Calculated properties

## GaN doped to 10^17.4 cm⁻³ with magnesium, grown at 1100 °C in 10^0 bar of hydrogen with the anion chemical potential a fraction 1 of the way from the anion-poor to the anion-rich limit, and subsequently annealed at 1100 °C
HSE (33% exact exchange) results
remark: hydrogen from H2 or its compound with the anion, whichever gives it the lower chemical potential
acceptor ionization energy: 0.461 eV

## Ca2CuAsF2 (P6_3/mmc)
r2SCAN results
density: 4.16 g cm⁻³
signed distance to the hull of all other phases (positive above): 91 meV per atom
cohesive energy: 4.62 eV per atom